Computed values

- La6Sn3O2 (I4/mmm), (001) surface: r²SCAN non-dissociative NH3 adsorption energy with the r2SCAN functional -0.82 eV